formula & space group & case & functional & remark & E$_{f}$ [eV/atom] \\
\hline
Sn5Se6 & C2/m & - & rev-vdW-DF2 & - & -0.4 \\
FeCo$_{6}$Ni$_{2}$ & C2/m & - & MACE-MPA-0 (machine-learned potential) & - & 0.0 \\
Cs$_{2}$SiH$_{6}$ & P$\bar{3}$m1 & - & LDA & doubtful: it includes the strain energy of another functional's geometry & -0.3 \\
Al$_{2}$BP$_{2}$As & P3m1 & - & PET-MAD-S 1.6 (machine-learned potential) & - & -0.4 \\
Ta$_{5}$VRhNi & Pmm2 & - & r2SCAN & - & -0.2 \\
SnWMoSe$_{5}$S & Cm & - & r2SCAN+D3(BJ) & - & -0.4 \\
BaSrBi4O8 & Cm & - & rev-vdW-DF2 & - & -1.9 \\
Co$_{2}$Ni$_{3}$Cu$_{2}$Al$_{7}$ & Amm2 & - & PBEsol & - & -0.5 \\
Zn$_{2}$Cu$_{3}$NiSe$_{8}$ & Imm2 & - & TM & doubtful: it includes the strain energy of another functional's geometry & -0.1 \\
UNi$_{3}$Pt$_{2}$ & Imm2 & - & rVV10 & - & -0.4 \\
CoNi$_{2}$Pt$_{2}$Pd & I$\bar{4}$m2 & - & PET-OMat-S (machine-learned potential) & - & -0.1 \\
TiCoSi & Pnma & - & PBEsol & - & -0.9 \\
ZrVSb & I4/mmm & - & r2SCAN & - & -0.5 \\
TaNbAl2F10 & C2/m & - & r2SCAN & - & -2.8 \\
Lu3InO6 & R-3 & - & r2SCAN+D3(BJ) & doubtful: it includes the strain energy of another functional's geometry & -3.4 \\
InSiS$_{3}$ & P$\bar{3}$1m & - & r2SCAN+D3(BJ) & - & -0.8 \\
Sc$_{2}$IrNi$_{2}$Pt & C2/m & - & BLYP & doubtful: it includes the strain energy of another functional's geometry & -0.8 \\
TiSn$_{2}$S$_{6}$ & P$\bar{3}$1m & sheet, 1 monolayer & LDA & - & -0.8 \\
TiAu$_{3}$Zn$_{2}$ & P4/mmm & - & LDA & doubtful: it includes the strain energy of another functional's geometry & -0.3 \\
Pt$_{2}$AgGa$_{2}$ & P4/mbm & - & PBEsol & - & -0.5 \\
monoclinic tungsten diphosphide & - & - & SCAN+rVV10 & doubtful: it includes the strain energy of another functional's geometry & -0.3 \\
Ca$_{3}$InO & Pm$\bar{3}$m & - & LDA & - & -1.6 \\
roterbärite (CuPdBiSe$_{3}$) & - & - & r2SCAN & - & -0.4 \\
Rb2NaP & P63/mmc & - & PBEsol+D3 & doubtful: it includes the strain energy of another functional's geometry & -0.3 \\
SnSO & Imma & - & HSE06 & - & -0.9 \\
Ta$_{3}$Ti$_{2}$V$_{2}$C$_{7}$ & R$\bar{3}$m & - & r2SCAN & - & -0.8 \\
Hf$_{2}$CoSn & P2$_{1}$/m & - & optB88-vdW & doubtful: it includes the strain energy of another functional's geometry & -0.3 \\
ZrCrAlC & P$\bar{6}$m2 & - & PBEsol & - & -0.3 \\
Ta$_{4}$Nb$_{2}$V & P2$_{1}$/m & - & PBEsol & - & 0.0 \\
WNi$_{2}$Pt$_{4}$Cu$_{5}$ & Cm & - & r2SCAN & - & -0.1 \\
TiZn & P4/mmm & - & LDA & doubtful: it includes the strain energy of another functional's geometry & -0.2 \\
Mg5Sc4 & I4/mmm & - & TM & doubtful: it includes the strain energy of another functional's geometry & 0.0 \\